Computed values

## Ga2SeS, sheet, +2% uniaxial strain along a shortest lattice vector, other dimensions held
PBE results
ΔE vs. the undeformed cell: 2.398 meV/atom
uniaxial stress (tension positive): 1.407 N/m
m_h* (harmonic average over directions): 2.993 mₑ

## hafnium germanate (Cmmm, #65), applied [001]–[100] shear of +1.8%
PBEsol results
ΔE vs. the undeformed cell: 1.870 meV/atom
τ_shear: 2.922 GPa

## lanthanum dititanate (Cmc2₁, #36), [010] axis strained uniaxially by -1.2%
PET-OMat-S+D3(BJ) (machine-learned potential) results
ΔE vs. the undeformed cell: 1.107 meV/atom
longitudinal stress in uniaxial tension (+) or compression (−): -2.386 GPa

## WCr₂B₃ (Amm2, #38), (001) biaxial strain, ε = -2%
PET-OMat-S (machine-learned potential) results
ΔE vs. the undeformed cell: 12.83 meV/atom
average in-plane stress (tensile positive): -11.46 GPa

## Hf₂Zr₃N₅ (R3̄m, #166), [11̄00] axis strained uniaxially by +2.4%
PET-OMAD-S (machine-learned potential) results
ΔE vs. the undeformed cell: 5.964 meV/atom
longitudinal stress in uniaxial tension (+) or compression (−): 6.689 GPa

## cobalt monoboride (Pnma, #62), [100] axis strained uniaxially by -3.6%
PBEsol results
ΔE vs. the undeformed cell: 10.45 meV/atom
longitudinal stress in uniaxial tension (+) or compression (−): -12.27 GPa

## Ag3Cu2NiSn2 (Amm2), -1.5% biaxial strain in the (010) plane
PET-OMat-S (machine-learned potential) results
ΔE vs. the undeformed cell: 2.848 meV/atom
average in-plane stress (tensile positive): -1.752 GPa

## tantala (Pmmn, #59), (001) biaxial strain, ε = +1.5%
PET-MAD-S 1.6 (machine-learned potential) results
ΔE vs. the undeformed cell: 9.029 meV/atom
average in-plane stress (tensile positive): 7.056 GPa